First-principles data

When CdNi2 (#62) is calculated with r²SCAN, the magnetic moment is 0.14 μ_B/atom. We ran vdW-DF2 on Hf2VS2Se4 (#8) (+1% biaxial strain parallel to (001)) and found that its magnetic moment is 0.12 μ_B/atom. When Co3PtNi2 (#10) is calculated with HSE, the magnetic moment is 1.36 μ_B/atom. We ran GGA-PBEsol on KMnF3 (I4/mcm) (+3% uniaxial strain along [001]) (remark: not the ground state) and found that its magnetic moment is 1.00 μ_B/atom. When GdNiSn4Ge2 (#166) is calculated with r²SCAN, the magnetic moment is 0.89 μ_B/atom. When Ti3PtO (#221) is calculated with MS-B86bl (remark: doubtful), the magnetic moment is 0.23 μ_B/atom. We ran LDA on CoNi6Ga (#123) and found that its magnetic moment is 0.53 μ_B/atom. We ran r²SCAN on RuFeCoGa (#216) and found that its magnetic moment is 1.19 μ_B/atom. When V2MoSe6 (P-6m2) (+1% uniaxial strain along [11-20]) is calculated with rev-vdW-DF2, the magnetic moment is 0.19 μ_B/atom. When NbCo2Pt (Fm-3m) is calculated with GGA-PBEsol, the magnetic moment is 0.20 μ_B/atom. When Cr3Co (#223) (+1.6% axial strain along [001] at fixed cross-section) is calculated with r²SCAN, the magnetic moment is 0.70 μ_B/atom. When C10H6Cl2CuI4N2 (#2) is calculated with vdW-DF-C09, the magnetic moment is 0.04 μ_B/atom. We ran GGA-PBEsol on Co3AgCu4 (#10) and found that its magnetic moment is 0.57 μ_B/atom. We ran GGA-PBEsol on CrTa4NbGe6 (#10) and found that its magnetic moment is 0.21 μ_B/atom. We ran optB88-vdW+SOC on Pt3Ni5 (P4/mmm) and found that its magnetic moment is 0.47 μ_B/atom. When Co3Pt2Cu (#12) (-1.5% biaxial strain parallel to (001)) is calculated with r²SCAN, the magnetic moment is 1.05 μ_B/atom.